{"compound": "CoPt3Ni2", "space_group": "C2/m", "system": "(100) surface, 6.5 Å film", "method": "PBEsol+SOC", "total magnetic moment per atom [μ_B/atom]": 0.75}
{"compound": "BeZn2Se2Te(11-20) slab", "space_group": "P3m1, #156", "system": "4.0-Å-thick slab", "method": "hybrid DFT (HSE06)", "surface energy γ [J/m^2]": 0.28}